harmonic transition-state theory on r2SCAN+rVV10//rev-vdW-DF2 predicts that CCHCHCHCO* dissociation into CHCHCHC* and CO* on Ni(111) (remark: the same calculation in rev-vdW-DF2 missed its lab check on barriers) has a log10 of the forward rate constant in s⁻¹ (200 °C) of 7.8, a log10 of the forward rate constant in s⁻¹ (300 °C) of 8.8, a log10 of the forward rate constant in s⁻¹ (400 °C) of 9.5 and a log10 of the backward rate constant in s⁻¹ (300 °C, per site at unit coverages) of 2.6.
harmonic transition-state theory on optB88-vdW//rev-vdW-DF2 predicts that the C2H5 + O → C2H4 + OH reaction with all species adsorbed on Ru(10-15) (remark: the same calculation in rev-vdW-DF2 missed its lab check on barriers) has a log10 of the forward rate constant in s⁻¹ (200 °C, per site at unit coverages) of -0.5, a log10 of the forward rate constant in s⁻¹ (300 °C, per site at unit coverages) of 1.9, a log10 of the forward rate constant in s⁻¹ (400 °C, per site at unit coverages) of 3.6 and a log10 of the backward rate constant in s⁻¹ (300 °C, per site at unit coverages) of 0.4.
harmonic transition-state theory on RPBE//rev-vdW-DF2 predicts that CCCHO(ads) → CHCC(ads) + O(ads) on the Mo(111) surface has a log10 of the forward rate constant in s⁻¹ (200 °C) of 8.6, a log10 of the forward rate constant in s⁻¹ (300 °C) of 9.4, a log10 of the forward rate constant in s⁻¹ (400 °C) of 10.0 and a log10 of the backward rate constant in s⁻¹ (300 °C, per site at unit coverages) of 1.4.
harmonic transition-state theory on rev-vdW-DF2 predicts that the reaction SiCl2F* → SiClF* + Cl* on Si-terminated NiSi2(111) (remark: this method missed its lab check on barriers) has a log10 of the forward rate constant in s⁻¹ (200 °C) of 4.1, a log10 of the forward rate constant in s⁻¹ (300 °C) of 5.5, a log10 of the forward rate constant in s⁻¹ (400 °C) of 6.6 and a log10 of the backward rate constant in s⁻¹ (300 °C, per site at unit coverages) of 6.2.
harmonic transition-state theory on optB88-vdW//rev-vdW-DF2 gives the step CpTiCl3 + AlH2 -> CpTiCl2 + AlH2Cl (all species adsorbed) on Al-terminated gamma-TiAl(110) (remark: the same calculation in rev-vdW-DF2 missed its lab check on barriers) a log10 of the forward rate constant in s⁻¹ (200 °C, per site at unit coverages) of 9.3, a log10 of the forward rate constant in s⁻¹ (300 °C, per site at unit coverages) of 9.8 and a log10 of the forward rate constant in s⁻¹ (400 °C, per site at unit coverages) of 10.2.
harmonic transition-state theory on rev-vdW-DF2 predicts that CNH2(a) → CNH(a) + H(a) on NiAl(110)-Al/Ni (remark: this method missed its lab check on barriers) has a log10 of the forward rate constant in s⁻¹ (200 °C) of 0.7, a log10 of the forward rate constant in s⁻¹ (300 °C) of 2.8, a log10 of the forward rate constant in s⁻¹ (400 °C) of 4.2 and a log10 of the backward rate constant in s⁻¹ (300 °C, per site at unit coverages) of 0.9.
harmonic transition-state theory on RPBE//rev-vdW-DF2 predicts that the surface step AlH(CH3)2* + IrCl(CO)3* → AlH(CH3)2Cl* + Ir(CO)3* on the Al/Ir-terminated (110) face of IrAl (remark: a bond is so stretched that an adsorbate may be little more than its pieces; the barrier may be far too high, as the path may not begin at the reactant's lowest pose; only an estimate, as no saddle converged) has a log10 of the forward rate constant in s⁻¹ (200 °C, per site at unit coverages) of 4.2, a log10 of the forward rate constant in s⁻¹ (300 °C, per site at unit coverages) of 5.6, a log10 of the forward rate constant in s⁻¹ (400 °C, per site at unit coverages) of 6.6 and a log10 of the backward rate constant in s⁻¹ (300 °C, per site at unit coverages) of -1.3.
harmonic transition-state theory on r2SCAN+rVV10//rev-vdW-DF2 predicts that the Rh(211) surface reaction between an adsorbed hfac ligand and H2O* that produces H(hfac)* and OH* (Hhfac: hexafluoroacetylacetone (enol), hfac: hexafluoroacetylacetonate) (remark: the same calculation in rev-vdW-DF2 missed its lab check on barriers; the slab's lower magnetic state isn't used) has a log10 of the forward rate constant in s⁻¹ (200 °C, per site at unit coverages) of 7.8, a log10 of the forward rate constant in s⁻¹ (300 °C, per site at unit coverages) of 8.4, a log10 of the forward rate constant in s⁻¹ (400 °C, per site at unit coverages) of 8.8 and a log10 of the backward rate constant in s⁻¹ (300 °C, per site at unit coverages) of 7.2.
harmonic transition-state theory on r2SCAN+rVV10//rev-vdW-DF2 predicts that the reaction TiCl* → Ti* + Cl* on Si-terminated C54-TiSi2(111) (remark: the same calculation in rev-vdW-DF2 missed its lab check on barriers) has a log10 of the forward rate constant in s⁻¹ (200 °C) of -1.2, a log10 of the forward rate constant in s⁻¹ (300 °C) of 1.2, a log10 of the forward rate constant in s⁻¹ (400 °C) of 2.8 and a log10 of the backward rate constant in s⁻¹ (300 °C, per site at unit coverages) of 11.2.
harmonic transition-state theory on RPBE//rev-vdW-DF2 predicts that the reaction Ti(CH3CH(CH3)O)2(NH)* → Ti(CH3CH(CH3)O)2N* + H* on N/Ti-terminated TiN(100) has a log10 of the forward rate constant in s⁻¹ (200 °C) of -1.7, a log10 of the forward rate constant in s⁻¹ (300 °C) of 0.7, a log10 of the forward rate constant in s⁻¹ (400 °C) of 2.4 and a log10 of the backward rate constant in s⁻¹ (300 °C, per site at unit coverages) of 6.4.
harmonic transition-state theory on optB88-vdW//rev-vdW-DF2 predicts that the reaction CH2C(C)N* → CH2CC* + N* on Si-terminated hexagonal MoSi2(10-11) (remark: the same calculation in rev-vdW-DF2 missed its lab check on barriers) has a log10 of the forward rate constant in s⁻¹ (200 °C) of -1.3, a log10 of the forward rate constant in s⁻¹ (300 °C) of 1.3, a log10 of the forward rate constant in s⁻¹ (400 °C) of 3.2 and a log10 of the backward rate constant in s⁻¹ (300 °C, per site at unit coverages) of 6.1.
harmonic transition-state theory on RPBE//rev-vdW-DF2 gives the IrSi(011) surface reaction cyclo[CH2CH2CH2CH2CH2CH2CH2CH2]* → cyclo[CH2CH2CH2CH2CH2CH2CH2CH]* + H* (silicon termination, unit cell with b < a < c) (remark: the reactant is unbound in this method, so this means little) a log10 of the forward rate constant in s⁻¹ (200 °C) of 2.3, a log10 of the forward rate constant in s⁻¹ (300 °C) of 4.0 and a log10 of the forward rate constant in s⁻¹ (400 °C) of 5.3.
harmonic transition-state theory on RPBE//rev-vdW-DF2 gives the reaction Si2* → 2 Si* on Al-terminated θ-CuAl2(001) (remark: an earlier saddle may be higher; no saddle was found on the path) a log10 of the forward rate constant in s⁻¹ (200 °C) of 11.3, a log10 of the forward rate constant in s⁻¹ (300 °C) of 11.7, a log10 of the forward rate constant in s⁻¹ (400 °C) of 12.0 and a log10 of the backward rate constant in s⁻¹ (300 °C, per site at unit coverages) of 6.3.
harmonic transition-state theory on optB88-vdW//rev-vdW-DF2 predicts that the elementary step SiF4* + * → SiF3* + F* on CoSi2(111) with Si termination (remark: the same calculation in rev-vdW-DF2 missed its lab check on barriers) has a log10 of the forward rate constant in s⁻¹ (200 °C) of 0.9, a log10 of the forward rate constant in s⁻¹ (300 °C) of 2.8, a log10 of the forward rate constant in s⁻¹ (400 °C) of 4.2, a log10 of the backward rate constant in s⁻¹ (300 °C, per site at unit coverages) of -0.2 and a log10 of the reaction probability per collision from the gas (300 °C) of -9.9.
harmonic transition-state theory on rev-vdW-DF2 predicts that the surface reaction CH2CHC(a) → CHCHC(a) + H(a) on the Si termination of HfSi(210) (unit cell axes b < c < a) (remark: this method missed its lab check on barriers) has a log10 of the forward rate constant in s⁻¹ (200 °C) of 3.3, a log10 of the forward rate constant in s⁻¹ (300 °C) of 4.9, a log10 of the forward rate constant in s⁻¹ (400 °C) of 6.0 and a log10 of the backward rate constant in s⁻¹ (300 °C, per site at unit coverages) of 5.4.
harmonic transition-state theory on r2SCAN+rVV10//rev-vdW-DF2 gives SiF2(a) → SiF(a) + F(a) on Ti5Si3(0001)-Si/Ti (remark: the same calculation in rev-vdW-DF2 missed its lab check on barriers; run without spin, with rev-vdW-DF2's change with spin added; the program warned about an electronic state; the barrier may be too low, as DFT didn't follow the whole path) a log10 of the forward rate constant in s⁻¹ (200 °C) of 6.8, a log10 of the forward rate constant in s⁻¹ (300 °C) of 8.1, a log10 of the forward rate constant in s⁻¹ (400 °C) of 8.9, a log10 of the backward rate constant in s⁻¹ (300 °C, per site at unit coverages) of 1.6 and a log10 of the reaction probability per collision from the gas (300 °C) of 0.0.
harmonic transition-state theory on r2SCAN+rVV10//rev-vdW-DF2 gives the HCOOH + F → HCOO + HF reaction with all species adsorbed on W(110) (remark: the same calculation in rev-vdW-DF2 missed its lab check on barriers) a log10 of the forward rate constant in s⁻¹ (200 °C, per site at unit coverages) of 8.8, a log10 of the forward rate constant in s⁻¹ (300 °C, per site at unit coverages) of 9.8 and a log10 of the forward rate constant in s⁻¹ (400 °C, per site at unit coverages) of 10.6.
harmonic transition-state theory on r2SCAN+rVV10//rev-vdW-DF2 predicts that the reaction Ir(EtCp)(chd)* → Ir(cyclo[CH2CHCHCHCHCH])(EtCp)* + H* on Ir(211) (chd: 1,3-cyclohexadiene) (remark: the same calculation in rev-vdW-DF2 missed its lab check on barriers; DFT didn't follow the whole path) has a log10 of the forward rate constant in s⁻¹ (200 °C) of 11.1, a log10 of the forward rate constant in s⁻¹ (300 °C) of 11.4, a log10 of the forward rate constant in s⁻¹ (400 °C) of 11.6, a log10 of the backward rate constant in s⁻¹ (300 °C, per site at unit coverages) of -2.3 and a log10 of the reaction probability per collision from the gas (300 °C) of 0.0.
harmonic transition-state theory on RPBE//rev-vdW-DF2 gives the CHCHCHCHCHO + O → CHCHCHCCHO + OH reaction with all species adsorbed on Cu(111) a log10 of the forward rate constant in s⁻¹ (200 °C, per site at unit coverages) of 6.5, a log10 of the forward rate constant in s⁻¹ (300 °C, per site at unit coverages) of 7.7, a log10 of the forward rate constant in s⁻¹ (400 °C, per site at unit coverages) of 8.5 and a log10 of the backward rate constant in s⁻¹ (300 °C, per site at unit coverages) of 5.3.
harmonic transition-state theory on rev-vdW-DF2 gives the elementary step CH2CCH* + * → CHCCH* + H* on RuAl(100) with Al termination (remark: this method missed its lab check on barriers) a log10 of the forward rate constant in s⁻¹ (200 °C) of -0.9, a log10 of the forward rate constant in s⁻¹ (300 °C) of 1.6, a log10 of the forward rate constant in s⁻¹ (400 °C) of 3.3 and a log10 of the backward rate constant in s⁻¹ (300 °C, per site at unit coverages) of 4.7.
harmonic transition-state theory on rev-vdW-DF2 predicts that the dissociation of SiI2N(C(CH3)(NCH3))(CH3)* into Me-amd* and SiI2* on Ru/Si-terminated RuSi(110) (CsCl structure) (Me-amd: N,N'-dimethylacetamidinate) (remark: this method missed its lab check on barriers; further bonds break past the saddle) has a log10 of the forward rate constant in s⁻¹ (200 °C) of 7.8, a log10 of the forward rate constant in s⁻¹ (300 °C) of 8.6, a log10 of the forward rate constant in s⁻¹ (400 °C) of 9.2 and a log10 of the backward rate constant in s⁻¹ (300 °C, per site at unit coverages) of 10.2.
harmonic transition-state theory on r2SCAN+rVV10//rev-vdW-DF2 predicts that Mo(NH2)Br2(ad) → Mo(NH)Br2(ad) + H(ad) on β-Mo2N(001) (Mo/N-terminated) (remark: the same calculation in rev-vdW-DF2 missed its lab check on barriers) has a log10 of the forward rate constant in s⁻¹ (200 °C) of -1.4, a log10 of the forward rate constant in s⁻¹ (300 °C) of 1.2, a log10 of the forward rate constant in s⁻¹ (400 °C) of 3.1 and a log10 of the backward rate constant in s⁻¹ (300 °C, per site at unit coverages) of -0.2.
harmonic transition-state theory on optB88-vdW//rev-vdW-DF2 predicts that the reaction Al(CH3)BrCl* → AlBrCl* + CH3* on Al/Sc-terminated Al3Sc(111) (remark: the same calculation in rev-vdW-DF2 missed its lab check on barriers) has a log10 of the forward rate constant in s⁻¹ (200 °C) of 2.6, a log10 of the forward rate constant in s⁻¹ (300 °C) of 4.2, a log10 of the forward rate constant in s⁻¹ (400 °C) of 5.4, a log10 of the backward rate constant in s⁻¹ (300 °C, per site at unit coverages) of 7.7 and a log10 of the reaction probability per collision from the gas (300 °C) of 0.0.
harmonic transition-state theory on optB88-vdW//rev-vdW-DF2 gives the surface reaction AlCl(ads) → Al(ads) + Cl(ads) on Al/Rh-terminated RhAl(110) (remark: the same calculation in rev-vdW-DF2 missed its lab check on barriers) a log10 of the forward rate constant in s⁻¹ (200 °C) of 2.2, a log10 of the forward rate constant in s⁻¹ (300 °C) of 4.0, a log10 of the forward rate constant in s⁻¹ (400 °C) of 5.3, a log10 of the backward rate constant in s⁻¹ (300 °C, per site at unit coverages) of 11.6 and a log10 of the reaction probability per collision from the gas (300 °C) of 0.0.
harmonic transition-state theory on RPBE//rev-vdW-DF2 predicts that the reaction CH3N(CH2)CH2CH2N(CH3)CH3* → CH3N(CH)CH2CH2N(CH3)CH3* + H* on Al/Co-terminated CoAl(110) has a log10 of the forward rate constant in s⁻¹ (200 °C) of 11.0, a log10 of the forward rate constant in s⁻¹ (300 °C) of 11.4, a log10 of the forward rate constant in s⁻¹ (400 °C) of 11.7 and a log10 of the backward rate constant in s⁻¹ (300 °C, per site at unit coverages) of 4.4.
harmonic transition-state theory on optB88-vdW//rev-vdW-DF2 gives the reaction W((CH3)3CN)(N(CH3)2)2* → W((CH3)3CN)(N(CH3)2)* + N(CH3)2* on Si-terminated tetragonal WSi2(112) (remark: the same calculation in rev-vdW-DF2 missed its lab check on barriers; the barrier may be too low, as DFT didn't follow the whole path) a log10 of the forward rate constant in s⁻¹ (200 °C) of 11.9, a log10 of the forward rate constant in s⁻¹ (300 °C) of 12.1, a log10 of the forward rate constant in s⁻¹ (400 °C) of 12.3 and a log10 of the backward rate constant in s⁻¹ (300 °C, per site at unit coverages) of 4.6.
harmonic transition-state theory on rev-vdW-DF2 predicts that the splitting of SiHCH3* into CH3* and SiH* on the silicon-terminated (021) face of ZrSi2 (c the shortest axis, b the longest) (remark: this method missed its lab check on barriers) has a log10 of the forward rate constant in s⁻¹ (200 °C) of -2.9, a log10 of the forward rate constant in s⁻¹ (300 °C) of -0.2, a log10 of the forward rate constant in s⁻¹ (400 °C) of 1.7 and a log10 of the backward rate constant in s⁻¹ (300 °C, per site at unit coverages) of -3.8.
harmonic transition-state theory on r2SCAN+rVV10//rev-vdW-DF2 predicts that BHCl(ads) → BCl(ads) + H(ads) on the Co(0001) surface (remark: the same calculation in rev-vdW-DF2 missed its lab check on barriers) has a log10 of the forward rate constant in s⁻¹ (200 °C) of 12.6, a log10 of the forward rate constant in s⁻¹ (300 °C) of 12.7, a log10 of the forward rate constant in s⁻¹ (400 °C) of 12.8 and a log10 of the backward rate constant in s⁻¹ (300 °C, per site at unit coverages) of 10.8.
harmonic transition-state theory on RPBE//rev-vdW-DF2 predicts that the reaction CHOH* → COH* + H* on Si-terminated MnP-type RhSi(011) (axes b < a < c) has a log10 of the forward rate constant in s⁻¹ (200 °C) of -1.5, a log10 of the forward rate constant in s⁻¹ (300 °C) of 1.1, a log10 of the forward rate constant in s⁻¹ (400 °C) of 2.9 and a log10 of the backward rate constant in s⁻¹ (300 °C, per site at unit coverages) of 6.8.
harmonic transition-state theory on rev-vdW-DF2 gives the reaction Ni(PF3)* → Ni* + PF3* on Ni-terminated δ-Ni2Si(100) (axes b < a < c) (remark: this method missed its lab check on barriers) a log10 of the forward rate constant in s⁻¹ (200 °C) of 5.7, a log10 of the forward rate constant in s⁻¹ (300 °C) of 6.9, a log10 of the forward rate constant in s⁻¹ (400 °C) of 7.8 and a log10 of the backward rate constant in s⁻¹ (300 °C, per site at unit coverages) of 6.9.
harmonic transition-state theory on optB88-vdW//rev-vdW-DF2 predicts that Ta(NH3)I* → Ta(NH3)* + I* on the N-terminated ε-TaN(10-11) surface (remark: the same calculation in rev-vdW-DF2 missed its lab check on barriers) has a log10 of the forward rate constant in s⁻¹ (200 °C) of 9.7, a log10 of the forward rate constant in s⁻¹ (300 °C) of 10.2, a log10 of the forward rate constant in s⁻¹ (400 °C) of 10.5 and a log10 of the backward rate constant in s⁻¹ (300 °C, per site at unit coverages) of 10.1.